First-principles data

r2SCAN+rVV10 run on OH-terminated m-HfO2(001) (7.6 bridging OH nm⁻²), F atom (bonded to B; accepting an H bond from O; one of 2 alike) of intact adsorbed BF3, surface coverage 0.95 nm⁻² finished: bond length F-B = 1.38 Å, hydrogen-bond length from H to its acceptor (accepted from O) = 2.04 Å, height above the adsorbate-free surface's top heavy atom = 1.9 Å